Calculated properties

Calculations on the etch step (*Ge)GeF3 + HF(g) → *GeH + GeF4(g) (HF breaking the last Ge-Ge back bond; once the site has reacted with 2 HF) on germanium (100) surface in the 2×1 reconstruction with one hydrogen atom at each end of every dimer (1.28 nm² surface cell) with r2SCAN+rVV10 (remark: this method missed its lab check on barriers; a lower path may exist) yield an activation barrier (from the adsorbed state) of 2.02 eV and a transition-state energy (relative to the separated reactants) of 1.58 eV.
With optB88-vdW//r2SCAN+rVV10, we obtain for the reaction H2 → H* + H* on bare WC(0001), ending in W (0.88 nm² supercell) (remark: r2SCAN+rVV10 missed its lab check on barriers) an activation barrier (from the adsorbed state) of 0.21 eV and a transition-state energy (relative to the separated reactants) of -0.20 eV.